{"compound": "ZrSiC2", "space_group": "No. 186", "method": "DFT (LDA)", "reciprocal of the direction-averaged inverse hole effective mass [m_e]": 0.212}